Task: estimate the r²SCAN result for a Zn atom (neighbours O at 1.88, 1.89, 2.03 and 2.04 Å; nearest metal In at 2.79 Å; 4.38 Å from the defect) at an O vacancy (charge +1; the missing O was bonded to 1 In, 2 Ga and 1 Zn; nearest metals Ga at 1.8 Å, Ga at 1.9 Å, In at 2.7 Å, Zn at 2.9 Å and Zn at 3.7 Å) in low-density a-InGaZnO₄ (ρ = 5.24 g/cm³) (remark: not checked against measurements; a learned potential made the glass; the isotropic part lacks core polarization; this form is never the stable one in HSE06).
Answer: isotropic ⁶⁷Zn hyperfine coupling 11.1 MHz, principal ⁶⁷Zn hyperfine value (smallest in size) 10.5 MHz, principal ⁶⁷Zn hyperfine value (middle in size) 10.7 MHz and principal ⁶⁷Zn hyperfine value (largest in size) 12.1 MHz